Task: estimate the GGA-PBEsol result for PdSi(001) (space group Pmmn) (5.0-Å-thick slab) (remark: doubtful).
Answer: E_vac − EF 4.5 eV

Q: What does GGA-PBEsol give for B2 TiOs(110) (8.7-Å-thick slab)?
A: The E_vac − EF is 4.8 eV.

Q: What does LDA give for TaGeC2(10-10) (space group P6_3mc) (14.1-Å-thick slab)?
A: The E_vac − EF is 5.0 eV.

Q: What does r²SCAN give for ZrTi2N3(110) (space group I4/mmm) (6.5-Å-thick slab)?
A: The E_vac − EF is 2.4 eV.

Q: What does GGA-PBE give for the (11-20) surface of SnSiC2 (space group P3m1) (5.0 Å film)?
A: The E_vac − EF is 4.8 eV.

Q: What does GGA-PBEsol give for the (11-20) surface of FeCoSi4 (space group R-3m) (5.7 Å film) (remark: doubtful)?
A: The E_vac − EF is 4.9 eV.

Task: estimate the GGA-PBE result for PdCo2Si6(10-11) (space group P-3m1) (9.3-Å-thick slab).
Answer: E_vac − EF 5.0 eV

Task: estimate the WC result for the (11-20) surface of δ-WN (space group P-6m2) (11.5 Å film).
Answer: E_vac − EF 4.6 eV
Experiment gives WN (phase not stated) a work function of 5 eV.

Task: estimate the GGA-PBE result for the (100) surface of Ca2CuO2Cl2 (space group I4/mmm) (3.8 Å film).
Answer: E_vac − EF 5.2 eV

Task: estimate the GGA-PBE result for Fe3Co(010) (space group Cmmm) (4.0-Å-thick slab).
Answer: E_vac − EF 3.7 eV

Task: estimate the LDA result for a sheet of YCI (space group C2/m) (1 layer).
Answer: E_vac − EF 4.7 eV

Q: What does GGA-PBE give for the (100) surface of Zr2Au (space group I4/mmm) (9.9 Å film)?
A: The E_vac − EF is 3.4 eV.

Task: estimate the GGA-PBEsol result for the (010) surface of FeB-type YNi (space group Pnma) (6.1 Å film).
Answer: E_vac − EF 3.5 eV

Q: What does LDA give for rock-salt NbC(001) (6.7-Å-thick slab)?
A: The E_vac − EF is 3.9 eV.
As measured, NbC (Fm-3m) has a work function of 4.02 eV (298 K).

Q: What does r2SCAN+D4 give for the (110) surface of Se (space group Pbam) (7.2 Å film) (remark: doubtful)?
A: The E_vac − EF is 5.0 eV.
In experiments on Se (phase not stated), the work function is 5.9 eV (clean surface in vacuum).

Q: What does GGA-PBE give for the (100) surface of RuAl2 (space group I4/mmm) (9.4 Å film)?
A: The E_vac − EF is 4.3 eV.

Q: What does GGA-PBEsol give for the (0001) surface of D019 WIr3 (space group P63/mmc) (6.6 Å film)?
A: The E_vac − EF is 5.5 eV.

Task: estimate the r²SCAN result for a (001)-oriented film of Cu (approx. thickness 7 Å, Co instead of the outermost Cu).
Answer: E_vac − EF 4.5 eV

Task: estimate the vdW-DF-cx result for NiIrSi2(100) (space group Pmn2_1) (6.9-Å-thick slab).
Answer: E_vac − EF 5.0 eV

Task: estimate the LDA result for Si3CGe2(100) (space group I-4m2) (7.2-Å-thick slab).
Answer: E_vac − EF 4.7 eV

Q: What does GGA-PBEsol give for the (111) face of awaruite (Ni3Fe) (4.1-Å-thick slab)?
A: The E_vac − EF is 5.0 eV.

Task: estimate the GGA-PBE result for Al3Ag(111) (space group Pm-3m) (11.6-Å-thick slab).
Answer: E_vac − EF 4.0 eV

Task: estimate the r²SCAN result for CuO(101) (space group P4_2/mmc) (7.7-Å-thick slab).
Answer: E_vac − EF 5.4 eV
Measurements on CuO (C2/c) find a work function of 5.34 eV (photoemission).

Q: What does PW91 give for CuAs2(100) (space group Pnnm) (11.9-Å-thick slab)?
A: The E_vac − EF is 4.1 eV.